DFT results

When cubic AlSb (110) with a rhombohedral HgIn (011̄2) overlayer is calculated with r2SCAN+rVV10, the closest atomic contact across the interface is 2.75 Å and the interface dipole barrier is -0.529 eV.
We ran r2SCAN+rVV10 on CH on PbFI and found that its interlayer binding energy is 10.9 meV Å⁻², its d_int is 2.90 Å and its interfacial dipole step ΔV is 0.0650 eV.